formula, space group, system, functional, remark, result
wurtzite GaN, -, "Ag interstitial (Ag(i)), minimum-energy geometry along the jump path", HSE06, a rival form or path lies close; not checked against measurements, "relaxation volume (charge +1, Fermi level at the valence band top) 19.5 Å³; relaxation volume (charge +1, Fermi level at the conduction band bottom) 25.6 Å³"
4-atom Ta cluster on α-cristobalite SiO2(101) at 4.9 F nm⁻², -, non-reacted adsorption configuration, r²SCAN+rVV10, this method missed its lab check; rests on an intact structure that is metastable against reacting with the surface, energy of the heaped or upright form less the flat-lying form -0.83 eV
a-Ta50N32O18, -, "non-spin-polarized, neighbour cutoff = sum of covalent radii + 0.45 Å", r2SCAN, a learned potential made the glass, mean N-Ta distance 2.17 Å; mean O-Ta distance 2.14 Å; mean Ta-Ta distance 3.18 Å
sinoite (Si2N2O), -, "vacancy-F pair (V(O)–F(O)), charge -1, atom: F with 1 Si at 1.77 Å, part of the defect", HSE06 ΔSCF on r²SCAN geometries, "such values missed their lab check, which had only other elements", core-level F 1s binding-energy shift (relative to F on O's site at charge +1) -5.91 eV
β-Si3N4(0001) with 6.0 NH2 and 6.0 NH per nm², -, "band of the rock of NH2 bonded to Si (4 modes per cell) at the reacting site before the step N-H* + SiMe3(NMe2) → N-SiMe2(NMe2)* + CH4, 1.5 nm² cell", PBEsol, "not checked against measurements; rough, from few k-points", "infrared intensity (per cell, summed over both in-plane directions) 390 km/mol"
"C6H6/RuSi(110) (CsCl-type, Ru/Si-terminated)", -, -, rev-vdW-DF2, -, shortest bond from adsorbate C to surface Ru 2.35 Å; longest C-C bond length within the adsorbate 1.46 Å
CH3N(a) → CH3(a) + N(a) on the Co(0001) facet, -, -, r²SCAN+rVV10//rev-vdW-DF2, not checked against measurements, reaction energy (each species adsorbed separately) 0.30 eV
clean (0001) surface of ruthenium, -, "band of the C-H stretch of CH3 bonded to N (the 4th highest in wavenumber of 5 such; 2 modes per cell) at the reacting site after the step Hf(NMe2)4 → Hf(NMe2)3* + NMe2*, slab model with a cell area of 1.0 nm²", rev-vdW-DF2, not checked against measurements; the product may have lower forms, "infrared intensity (per cell, field normal to the surface) 0.2 km/mol"
gaseous CuFCl⁺, -, "triplet, cation of: chlorofluorocopper", ωB97X-D3(BJ), a ground state's spin is unsure, harmonic wavenumber (mode 1 of 4 in ascending order) 112 cm-1; harmonic wavenumber (mode 2 of 4 in ascending order) 116 cm-1; harmonic wavenumber (mode 3 of 4 in ascending order) 258 cm-1; harmonic wavenumber (mode 4 of 4 in ascending order) 734 cm-1
clean Cu(111) vs. amorphous SiO2 with 4.1 OH/nm², -, "initial uptake of MoCl5 after the inhibitor bis(dimethylamino)dimethylsilane (100 Pa; a layer with a one-molecule gap in each cell wherever it stays), P_prec = 10 Pa", transition-state theory on optB88-vdW//r²SCAN+rVV10 (no better than guessing on published processes), "r2SCAN+rVV10 missed its lab check on sticking probabilities; first steps on ideal surfaces, not a film's selectivity; one patch of a glass that a learned potential made; the slab has a lower form; this approach missed its lab check on selectivity", log10 of the uptake rate on Cu(111) over that on SiO2 (250 °C) 4.1
clean (111) surface of iridium, -, "surface Ir atom (bonded to 9 Ir, and to C of the adsorbate; 0.1 Å above the adsorbate-free surface's top heavy atom) beside the adsorbed product of the step InMe3 → InMe2* + Me*, adsorbate coverage of 0.98 per nm²", PBEsol ΔSCF on r²SCAN+rVV10 geometries, "its lab check passed, but had no case like this; the product may have lower forms", "core-level Ir 4f7/2 binding energy (from the Fermi level, calibrated to one measured line) 60.49 eV; core-level Ir 4f7/2 binding-energy shift (relative to the substrate's own line) -0.31 eV"
theta-Al2O3, -, "O vacancy (V(O)), lowest formation energy configuration for each q", HSE06, not checked against measurements, "relaxation volume (charge -1, Fermi level at the valence band top) 1.1 Å³; relaxation volume (charge -1, Fermi level at the conduction band bottom) -6.2 Å³"
vacant O site in a stack of non-crystalline SiO2 between TiN(001) contacts with 1.7×10¹⁴ more O atoms per cm², -, "within the amorphous SiO2 layer, d = 10.1 Å from the electrode's outermost plane, interface 1, 2 Si neighbours, 8.6×10¹³ cm^-2", HSE06, one site in one model; not checked against measurements, "formation energy at the electrode's Fermi level (against O2 molecules) 6.00 eV; scavenging energy to move this site's O into the electrode (negative if favourable) (on an inner site of the electrode's N, which is pushed towards the interface or into it) 4.43 eV; scavenging energy to move this site's O into the electrode (negative if favourable) (in a vacancy of N that the electrode already has) 1.86 eV; energy to move this site's O to the nearer interface (negative if favourable) 2.12 eV"
orthorhombic Pca2_1 Hf0.5Zr0.5O2 with Y and Ti on 6.25% and 3.12% of the cation sites and compensating V_O on 1.56% of the O sites, -, "fully relaxed at zero stress, one Zr15Hf14Y2TiO63 special quasirandom structure, uniform switching path that exchanges the polar and spacer layers", HSE06 on r²SCAN+rVV10 geometries, -, calculated band gap (at the transition state) 4.45 eV
cubic Rh, Fm-3m, "(111) cleavage through a layer of substitutional Al on Rh sites, Γ_Al = 4.0 nm⁻² (1 per 4 primitive 2D cells), cell charge q = 0, cut between atomic planes spaced by 2.19 Å, post-cleavage state with Al on the geometry-optimized surface", r2SCAN, -, work function (of the face with Al) 5.01 eV
bilayer of H-WSTe (Te-W-S from the bottom) on MoSe2 with its upper layer shifted 7/12 of the cell's long diagonal from AbA AcA stacking, -, "sites lettered from the bottom, anions in capitals, strained to a common lattice, AbA BaB is at 1/3", r²SCAN+rVV10, not checked against measurements, energy relative to AbA BaB stacking 34.72 meV per unit cell; interlayer spacing between the facing atomic planes 3.625 Å; electrostatic potential step (vacuum above minus below) -1314.9 mV
ZrSi2, Cmcm, "H trapped at a vacancy of Si, the lowest of the inequivalent Si sites", RPBE on rescaled r²SCAN geometries, not checked against measurements, log10 of the vacancies per host atom needed to trap half of the H (100 °C) -13.8; log10 of the vacancies per host atom needed to trap half of the H (400 °C) -7.8; log10 of the vacancies per host atom needed to trap half of the H (800 °C) -5.1
Re(0001) with 3.8 Cl per nm² on its terrace, -, "etch step *ReCl4 + *Cl → ReCl5(g) (the Re is an adatom, and takes Cl from the terrace), 1.05 nm² cell", RPBE//r²SCAN+rVV10, not checked against measurements; a higher saddle may lie on the way; the open-shell product is less sure, "overall barrier (largest rise from any state to a later one, desorption included) 2.91 eV"
(110) face of bare molybdenum, -, "ordered monolayer of the phosphonic acid C18H39O3P (R-PO(OH)2 → RPO3H* + ½ H2, R = octadecyl), 1-molecule cell, 3.58 molecules/nm²", optB88-vdW on rev-vdW-DF2 geometries, not checked against measurements; noisy by about 0.05 eV, work function of the uncoated surface 4.85 eV
m-HfO2, -, "Co interstitial (Co(i)), charge +3, spin 1, about Ci symmetry, nucleus: Hf with 7 O at 2.02 to 2.22 Å and 1 Co at 2.59 Å, 2.59 Å from the atom with the most spin, mean of 2 alike", r²SCAN on HSE06 geometries, -, net spin on the atom (in its Voronoi cell) -0.002 electrons
hexagonal LuOs3B2, P6/mmm, r2SCAN-optimized geometry, LAK, -, ballistic conductance per area (across the (0001) plane) 0.696 ×10¹⁵ S/m²; ballistic conductance per area (across the (10-10) plane) 0.528 ×10¹⁵ S/m²; ballistic conductance per area (across the (11-20) plane) 0.532 ×10¹⁵ S/m²; ballistic conductance per area (across the (10-11) plane) 0.651 ×10¹⁵ S/m²
reduced-density amorphous InGaZnO4 (ρ = 5.53 g cm⁻³), -, "O atom (bonded to 3 In and 1 Zn; 3.85 Å from the defect) at an O vacancy (charge 0; the missing O was bonded to 4 In; nearest metals In at 2.0 Å, In at 2.1 Å, In at 2.5 Å, In at 2.5 Å and Ga at 3.5 Å)", HSE06 on r²SCAN geometries, such values missed their lab check; a learned potential made the glass, quadrupole coupling C_Q of ¹⁷O 0.91 MHz
bare tungsten(110), -, "reaction HfCp(NMe2)3 → Hf(C5H5)(NMe2)2* + NMe2* (HfCp(NMe2)3 = (cyclopentadienyl)tris(dimethylamido)hafnium) at a full inhibitor layer of octylphosphonic acid (bound by OctPO3H2 → PC8H18O3* + ½ H2; 5.4 per nm²), less one molecule per cell,, 1.48 nm² periodic slab model", r²SCAN+rVV10, "not checked against measurements; a surface atom is drawn up, over an unknown barrier; from a constrained structure, not a true saddle; the inhibitors move aside, over an unknown barrier; the reference layer relaxed to a lower form", "transition-state energy (relative to the separated reactants) 8.73 eV; activation barrier (from the adsorbed state) 9.41 eV; shift of the transition-state energy by the inhibitor (inhibited less uninhibited surface, each at its best site) 11.70 eV"
gas-phase dissociative electron attachment e⁻ + AlCl(NMe2)2 → AlCl(NMe2) + NMe2⁻, -, -, r²SCAN-D4//ωB97X-D3(BJ), not checked against measurements, thermochemical threshold energy at 0 K 3.16 eV